{"compound": "surface-hydroxylated m-HfO₂(1̄11) (2.3 OH_t and 2.3 OH_br per nm²)", "system": "surface Hf atom (bonded to 6 O, and to N of the adsorbate; 1.7 Å below the adsorbate-free surface's top heavy atom; one of 2 alike) beside intact adsorbed Hf(NMe2)4, coverage 0.76 × 10¹⁴ cm⁻²", "method": "PBEsol ΔSCF on r2SCAN+rVV10 geometries", "remark": "its lab check passed, but had no case like this; its calibration, in a metal, may not carry over; at best metastable, as a reacted form is lower; less sure for a transition metal in a compound", "Hf 4f7/2 XPS binding energy referred to the vacuum level of the surface before adsorption and calibrated to a single measured peak [eV]": 20.92}
{"compound": "(101)-oriented α-cristobalite SiO₂ with a single-silanol surface concentration of 4.9 × 10¹⁴ cm⁻²", "system": "Hf atom (bonded to 4 O, and to O of the surface) of intact adsorbed Hf(OiPr)4, coverage 0.61 × 10¹⁴ cm⁻²", "method": "HSE06 ΔSCF on r2SCAN+rVV10 geometries", "remark": "its lab check passed, but had no case like this; its calibration, in a metal, may not carry over; at best metastable, as a reacted form is lower; less sure for a transition metal in a compound", "Hf 4f7/2 XPS binding energy referred to the vacuum level of the surface before adsorption and calibrated to a single measured peak [eV]": 21.34}